First-principles data

As$_{2}$S$_{2}$Se (100) (C2/m) was studied in r2SCAN+rVV10, where its surface energy γ equals 0.19 J/m^2.
BaBe$_{4}$F$_{16}$Sr$_{3}$ (110) (Pm) was studied in DFT (r2SCAN), where its surface energy γ equals 0.52 J/m^2.
Within DFT (r2SCAN), AsBiNiO$_{5}$ (1$\bar{1}$1) (P$\bar{1}$) is found to have a surface energy γ of 0.66 J/m^2.
C$_{6}$Nb$_{5}$Ta (10$\bar{1}$) (C2/m) was studied in DFT (r2SCAN), where its surface energy γ equals 1.59 J/m^2.
BCReSm$_{2}$ (110) (Pnma) was studied in DFT (r2SCAN), where its surface energy γ equals 1.57 J/m^2.
Ba$_{2}$Cu$_{3}$Si (11$\bar{2}$1) (P6/mmm) was studied in DFT (r2SCAN), where its surface energy γ equals 0.61 J/m^2.
O$_{2}$Tl$_{2}$Zn (211) (Ibam) was studied in DFT (r2SCAN), where its surface energy γ equals 0.07 J/m^2.
Within r2SCAN+rVV10, H$_{2}$MgO$_{4}$Sn (11$\bar{1}$) (Pm) is found to have a surface energy γ of 1.05 J/m^2.
Within DFT (r2SCAN), the (10-14) surface of Ti2MnCo3 (R-3m) is found to have a surface energy γ of 2.41 J/m^2.
Cu$_{2}$Hf$_{3}$Pt$_{3}$Sc$_{2}$Sn$_{5}$ (221) (C2) was studied in DFT (r2SCAN) (remark: may be polar), where its surface energy γ equals 1.80 J/m^2.
Nb$_{2}$S$_{3}$ (0001) (P6$_{3}$22) was studied in DFT (r2SCAN), where its surface energy γ equals 1.14 J/m^2.
Al$_{3}$N$_{4}$Ta (11$\bar{2}$0) (P3m1) was studied in DFT (r2SCAN), where its surface energy γ equals 2.08 J/m^2.
Hf$_{5}$N$_{5}$Zr (010) (C2/m) was studied in DFT (r2SCAN), where its surface energy γ equals 1.68 J/m^2.
Within DFT (r2SCAN), CaCo$_{2}$Pt$_{2}$ (112) (I4/mmm) is found to have a surface energy γ of 1.05 J/m^2.
Within DFT (r2SCAN), Ge$_{7}$O$_{16}$Pb (10$\bar{1}$) (P2) (remark: may be polar) is found to have a surface energy γ of 0.81 J/m^2.
Within r2SCAN+rVV10, InNb$_{2}$S$_{4}$Sn (0001) (P$\bar{3}$m1) is found to have a surface energy γ of 0.23 J/m^2.